Computed values

molysite (iron trichloride), freestanding sheet, layer number N = 1 | r²SCAN+rVV10 (remark: not the ground state) | electron affinity (EA) 6.55 eV